Calculated properties

According to r²SCAN+rVV10, the band of the O-H stretch of weakly hydrogen-bonded OH bonded to Si (the lower in wavenumber of 2 such; 2 modes per cell) at the reacting site before the step O-H* + SiMe2(NMe2)2 → O-SiMe2(NMe2)* + HNMe2 on α-cristobalite SiO2(101) surface with 4.9 single silanol groups per nm² (lateral cell size 1.6 nm²) (remark: such values missed their lab check in r2SCAN+rVV10) has an intensity-weighted ⟨ν̃_harm⟩ of 3697 cm-1 and a harmonic wavenumber with deuterium substituted for hydrogen of 2693 cm-1.